Simulation summary

Calculations on Co(C₃H₆NO₂)(H₂O)₄⁺ (aq) (octahedral, quartet, ligand bound by 1 amine N and 1 carboxyl O; ligand, in any protonation state: L-alaninate) with B3LYP-D4/C-PCM with 12 explicit outer waters yield an average bond distance between Co and the carboxyl O of the ligand of 2.087 Å, a mean coordination bond length ⟨Co–N(amine)⟩ of 2.122 Å, a d_avg(Co–OH₂) of 2.165 Å, a number of hydrogen bonds donated to outer-sphere water molecules of 9 and a number of hydrogen bonds donated to the solute by outer-shell water molecules of 5.
Calculations on Co(C₃H₆NO₃)(H₂O)₄⁺ (aq) (octahedral, quartet, ligand bound by 1 amine N and 1 carboxyl O, protonated at alcohol O; ligand, in any protonation state: L-serinate) with B3LYP-D4/C-PCM with 12 explicit outer waters yield an average bond distance between Co and the carboxyl O of the ligand of 2.116 Å, a mean coordination bond length ⟨Co–N(amine)⟩ of 2.143 Å, a d_avg(Co–OH₂) of 2.145 Å, a number of hydrogen bonds donated to outer-sphere water molecules of 8 and a number of hydrogen bonds donated to the solute by outer-shell water molecules of 6.
With B3LYP-D4/C-PCM with 12 explicit outer waters, we obtain for Co(C₂H₃O₃)(H₂O)₄⁺ (aq) (octahedral, quartet, ligand bound by 1 alcohol OH and 1 carboxyl O, protonated at coordinated alcohol O; ligand, in any protonation state: glycolate) an average bond distance between Co and the carboxyl O of the ligand of 2.090 Å, a mean bond length from Co to the ligand's alcohol OH of 2.139 Å, a d_avg(Co–OH₂) of 2.138 Å, a number of hydrogen bonds donated to outer-sphere water molecules of 9 and a number of hydrogen bonds donated to the solute by outer-shell water molecules of 5.
Calculations on Co(C₂HO₄)(H₂O)₅⁺ (aq) (octahedral, quartet, ligand bound by 1 carboxyl O, protonated at carboxyl O; ligand, in any protonation state: oxalate) with B3LYP-D4/C-PCM with 12 explicit outer waters yield an average bond distance between Co and the carboxyl O of the ligand of 2.093 Å, a d_avg(Co–OH₂) of 2.146 Å, a number of hydrogen bonds donated to outer-sphere water molecules of 10 and a number of hydrogen bonds donated to the solute by outer-shell water molecules of 5.